Simulation summary

NiSi2 in Fm-3m, free-standing 1.86 nm thick (111) film, 18 atomic layers, both faces Si-terminated and cut 0.78 Å above the next Ni layer, 300 K, current along [1-21] / RPBE on rescaled r2SCAN geometries (remark: not checked against measurements) / CRTA conductivity divided by the bulk value at identical τ: 0.546